Computed values

crystal, case, functional, remark, result
one Sn atom on free-standing monolayer 1H-TaS2 with O in place of one S of the upper face, where it lands from above, rev-vdW-DF2, the same calculation in r2SCAN+rVV10 missed its lab check, height above the mid-plane of the sheet 2.98 Å
one silver atom on free-standing monolayer 1H-WSe₂ with oxygen in place of one selenium of the upper face, "as adsorbed, incident from above", r²SCAN+rVV10, this method missed its lab check, height above the mid-plane of the sheet 3.39 Å
"Cs/1T-PtS₂ monolayer with one upper-face S monovacancy (one Cs atom, no substrate)", "initial adsorption site, atom arriving from below", r²SCAN+rVV10, this method missed its lab check, height above the mid-plane of the sheet -3.91 Å
"Ga/1T-PtSe₂ monolayer with one upper-face Se monovacancy (one Ga atom, no substrate)", "initial adsorption site, atom arriving from below", r²SCAN+rVV10, this method missed its lab check, height above the mid-plane of the sheet -2.87 Å
single Hf atom on unsupported 1H-phase WSe₂ monolayer with one W atom removed, "initial adsorption site, atom arriving from below", r²SCAN+rVV10, this method missed its lab check, height above the mid-plane of the sheet 0.00 Å
"lone W adatom on a suspended h-BN sheet, one layer thick, with one SW defect", most stable binding configuration, r²SCAN+rVV10, the atom heals the defect, "height above the mid-plane of the sheet 2.73 Å; Bader effective charge of W, positive for electron loss 0.08 e; local magnetic moment on the W atom from Hirshfeld partitioning 5.57 μ_B; net spin moment 6 μ_B; r_min(W–N) 2.73 Å; r_min(W–B) 3.07 Å"
"isolated Li atom on defective free-standing ML InSe (one V_Se, upper face)", "as adsorbed, incident from above", r²SCAN+rVV10, this method missed its lab check, height above the mid-plane of the sheet 3.77 Å
single Fe atom on unsupported 1H-phase WSe₂ monolayer with one W atom removed, "as adsorbed, incident from above", r²SCAN+rVV10, this method missed its lab check, height above the mid-plane of the sheet 0.00 Å
"Ag/1T-HfS₂ monolayer with one upper-face S monovacancy (one Ag atom, no substrate)", transition state for permeation through the layer, r²SCAN+rVV10, -, "height above the mid-plane of the sheet -0.21 Å; Bader effective charge of Ag, positive for electron loss -0.45 e; r_min(Ag–S) 2.53 Å; r_min(Ag–Hf) 2.54 Å; sheet distortion energy (E_dist) 1.26 eV"
one potassium atom on free-standing monolayer 1H-TaS₂ with oxygen in place of one sulfur of the upper face, transition state for permeation through the layer, rev-vdW-DF2, -, "height above the mid-plane of the sheet -0.23 Å; Bader effective charge of K, positive for electron loss 0.66 e; local magnetic moment on the K atom from Hirshfeld partitioning 0.00 μ_B; net spin moment 0 μ_B; r_min(K–O) 2.39 Å; r_min(K–Ta) 2.70 Å"
"Mo/1T-HfSe₂ monolayer with one upper-face Se monovacancy (one Mo atom, no substrate)", transition state for permeation through the layer, r²SCAN+rVV10, -, "height above the mid-plane of the sheet 0.09 Å; Bader effective charge of Mo, positive for electron loss 0.05 e; local magnetic moment on the Mo atom from Hirshfeld partitioning 0.44 μ_B; net spin moment 0 μ_B; r_min(Mo–Hf) 2.50 Å; r_min(Mo–Se) 2.58 Å"
single Bi atom on suspended single-layer 1H-MoTe₂ with one V_Te in the top face, "as adsorbed, incident from above", r²SCAN+rVV10, this method missed its lab check, height above the mid-plane of the sheet 2.04 Å
single Ca atom on freestanding 1H-MoS₂ monolayer with two adjacent S vacancies in the top S layer, "initial adsorption site, atom arriving from below", r²SCAN+rVV10, this method missed its lab check, height above the mid-plane of the sheet -3.25 Å
"one molybdenum atom on an unsupported hexagonal BN monolayer with a 21.8° tilt boundary of five- and seven-membered rings, with N-N bonds", transition state for permeation through the layer, r²SCAN+rVV10, "the highest hop lies on one face, not in the crossing", "height above the mid-plane of the sheet 2.43 Å; Bader effective charge of Mo, positive for electron loss 0.31 e; local magnetic moment on the Mo atom from Hirshfeld partitioning 5.17 μ_B; net spin moment 6 μ_B; r_min(Mo–N) 2.20 Å; sheet distortion energy (E_dist) 0.96 eV"
"one Al atom adsorbed on a freestanding 1H-MoS₂ monolayer bearing one upper-surface V_S, at 6% biaxial tension", "initial adsorption site, atom arriving from below", r²SCAN+rVV10, this method missed its lab check, height above the mid-plane of the sheet -3.14 Å
one In atom on free-standing monolayer h-BN with a single N vacancy, where it lands from above, r²SCAN+rVV10, this method missed its lab check, height above the mid-plane of the sheet 2.53 Å
one ruthenium atom on free-standing monolayer 1H-MoSe₂ with oxygen in place of one selenium of the upper face, "as adsorbed, incident from above", r²SCAN+rVV10, this method missed its lab check, height above the mid-plane of the sheet 2.56 Å
single In atom on unsupported 1H-phase WSe₂ monolayer with one W atom removed, "as adsorbed, incident from above", r²SCAN+rVV10, this method missed its lab check, height above the mid-plane of the sheet 3.66 Å
single Na atom on freestanding 1H-WS₂ monolayer with two adjacent S vacancies in the top S layer, "as adsorbed, incident from above", r²SCAN+rVV10, this method missed its lab check, height above the mid-plane of the sheet 2.81 Å
single Mn atom on suspended single-layer 1H-MoTe₂ with one V_Te in the top face, "initial adsorption site, atom arriving from below", r²SCAN+rVV10, this method missed its lab check, height above the mid-plane of the sheet -1.67 Å
"one hafnium atom on an unsupported hexagonal BN monolayer with a 21.8° tilt boundary of five- and seven-membered rings, with B-B bonds", transition state for permeation through the layer, r²SCAN+rVV10, an electronic state is unsure, "height above the mid-plane of the sheet -0.02 Å; Bader effective charge of Hf, positive for electron loss 1.86 e; local magnetic moment on the Hf atom from Hirshfeld partitioning 0.13 μ_B; net spin moment 0 μ_B; r_min(Hf–N) 2.02 Å; r_min(Hf–B) 2.13 Å"
one Ga atom on free-standing monolayer 1T-PtS2 with one S vacancy in the upper face, at its deepest site, r²SCAN+rVV10, a lower state that displaces an atom of the sheet isn't counted, "height above the mid-plane of the sheet 1.12 Å; Bader effective charge of Ga, positive for electron loss 0.87 e; local magnetic moment on the Ga atom from Hirshfeld partitioning 0.08 μ_B; net spin moment 1 μ_B; r_min(Ga–Pt) 2.34 Å"
one Cr atom on free-standing monolayer 1H-NbS2 with one S vacancy in the upper face, at the transition state for passing through, rev-vdW-DF2, -, "height above the mid-plane of the sheet -0.55 Å; Bader effective charge of Cr, positive for electron loss 0.82 e; local magnetic moment on the Cr atom from Hirshfeld partitioning 0.85 μ_B; net spin moment 0.95 μ_B; r_min(Cr–S) 2.19 Å; r_min(Cr–Nb) 2.60 Å"
one manganese atom on free-standing monolayer 1H-TaS₂ with oxygen in place of one sulfur of the upper face, "as adsorbed, incident from above", rev-vdW-DF2, the same calculation in r2SCAN+rVV10 missed its lab check, height above the mid-plane of the sheet 2.16 Å
"Ru/1T-PtS₂ monolayer with one upper-face S monovacancy (one Ru atom, no substrate)", transition state for permeation through the layer, r²SCAN+rVV10, -, "height above the mid-plane of the sheet 0.42 Å; Bader effective charge of Ru, positive for electron loss 0.57 e; local magnetic moment on the Ru atom from Hirshfeld partitioning 0.00 μ_B; net spin moment 0 μ_B; r_min(Ru–S) 2.26 Å; r_min(Ru–Pt) 2.61 Å"
one W atom on free-standing monolayer InSe with one Se vacancy in the upper face, where it lands from below, r²SCAN+rVV10, this method missed its lab check, height above the mid-plane of the sheet -3.48 Å
"one antimony atom on an unsupported hexagonal BN monolayer with a 21.8° tilt boundary of five- and seven-membered rings, with B-B bonds", "as adsorbed, incident from above", r²SCAN+rVV10, this method missed its lab check, height above the mid-plane of the sheet 2.47 Å
one Rh atom on a freestanding ML h-BN membrane with a single N-site vacancy (V_N), "initial adsorption site, atom arriving from below", r²SCAN+rVV10, this method missed its lab check, height above the mid-plane of the sheet -1.45 Å
one Ni atom on free-standing monolayer 1H-MoS2 with two neighbouring S vacancies in the upper face, at the transition state for passing through, r²SCAN+rVV10, the top is a crossing of two electronic states, "height above the mid-plane of the sheet -0.72 Å; Bader effective charge of Ni, positive for electron loss 0.24 e; local magnetic moment on the Ni atom from Hirshfeld partitioning 0.38 μ_B; net spin moment 2 μ_B; r_min(Ni–S) 2.12 Å; r_min(Ni–Mo) 2.42 Å"
single Ca atom on suspended single-layer 1H-MoSe₂ with one V_Se in the top face, transition state for permeation through the layer, r²SCAN+rVV10, -, "height above the mid-plane of the sheet -1.14 Å; Bader effective charge of Ca, positive for electron loss 1.29 e; local magnetic moment on the Ca atom from Hirshfeld partitioning 0.00 μ_B; net spin moment 0 μ_B; r_min(Ca–Se) 2.51 Å; r_min(Ca–Mo) 2.75 Å"
single Au atom on suspended single-layer 1H-WS₂ with one V_S in the top face, "initial adsorption site, atom arriving from below", r²SCAN+rVV10, this method missed its lab check, height above the mid-plane of the sheet -3.89 Å
one aluminum atom on free-standing monolayer 1H-WS₂ with oxygen in place of one sulfur of the upper face, "initial adsorption site, atom arriving from below", r²SCAN+rVV10, this method missed its lab check, height above the mid-plane of the sheet -3.36 Å